Calculated properties

When La2TiIr3Ge4 (space group P-4m2) is calculated with r2SCAN meta-GGA, the nearest-neighbour Ir–Ge distance is 2.49 Å, the nearest-neighbour Ti–Ge distance is 2.60 Å and the nearest-neighbour La–Ge distance is 3.26 Å.

We ran r2SCAN+rVV10 on C15H15CuN2O6P (space group P-1) and found that its calculated energy gap is 1.96 eV.

We ran r2SCAN meta-GGA on PbSbO2At (space group Cmcm) and found that its nearest-neighbour Sb–O distance is 2.12 Å, its nearest-neighbour Pb–O distance is 2.56 Å and its nearest-neighbour Pb–At distance is 3.46 Å.

We ran r2SCAN meta-GGA on Ti$_{4}$Cr$_{2}$C$_{3}$P$_{3}$ (space group C2/c) and found that its average net Bader charge per Ti atom is 1.64 e, its average net Bader charge per Cr atom is 1.18 e, its average net Bader charge per C atom is -1.80 e and its average net Bader charge per P atom is -1.17 e.

When Cd$_{3}$GeBr$_{8}$ (space group R-3m) is calculated with r2SCAN+rVV10, the V$_{zz}$ at the Cd nucleus is 0.71 ×10²¹ V/m², the electric field gradient asymmetry η at the cadmium nucleus is 0.46, the V$_{zz}$ at the Ge nucleus is 0.77 ×10²¹ V/m², the electric field gradient asymmetry η at the germanium nucleus is 0.00, the magnitude of the Ge quadrupole coupling constant is 3.66 MHz and the highest nuclear quadrupole resonance frequency of germanium is 0.610 MHz.

When trigonal BiGaWO6 (space group P-31c) is calculated with r2SCAN meta-GGA, the Ga 4p orbital occupancy per atom is 0.7, the barycentre of the filled part of the Ga 4p band referenced to the valence band edge E$_{v}$ is -4.75 eV, the W 5d orbital occupancy per atom is 3.0, the barycentre of the filled part of the W 5d band referenced to the valence band edge E$_{v}$ is -5.14 eV, the O 2p orbital occupancy per atom is 4.9 and the barycentre of the filled part of the O 2p band referenced to the valence band edge E$_{v}$ is -3.36 eV.

We ran r2SCAN+rVV10 on C$_{12}$H$_{13}$CuNO$_{3}$ (space group P-1) and found that its magnitude of the Cu quadrupole coupling constant is 73.5 MHz and its highest nuclear quadrupole resonance frequency of copper is 37.3 MHz.

When Ti$_{8}$CO$_{3}$ (space group C2/m) is calculated with r2SCAN meta-GGA, the C$_{44}$ is 151 GPa, the C$_{55}$ is 95.3 GPa, the C$_{66}$ is 94.5 GPa, the C$_{15}$ is -3.5 GPa, the C$_{25}$ is -42.7 GPa and the C$_{35}$ is 36.9 GPa.

When La$_{2}$Au$_{3}$ZnAl$_{4}$ (space group P-4m2) is calculated with r2SCAN meta-GGA, the worst-axis resistivity scaling figure of merit ρ$_{0}$ × λ is 24.5 ×10⁻¹⁶ Ω m².

When Ag4Ni3Sb2O10 (space group C2/m) is calculated with r2SCAN+U, the calculated energy gap is 1.12 eV.

When MgZn4Ga4 (space group I4/mmm) is calculated with r2SCAN meta-GGA, the K$_{0}$ is 69 GPa.

We ran r2SCAN meta-GGA on Sb$_{5}$(PO$_{4}$)$_{6}$ (space group P1) and found that its calculated minimum vertical gap between the valence and conduction bands is 1.57 eV and its calculated band gap with SOC is 0.66 eV.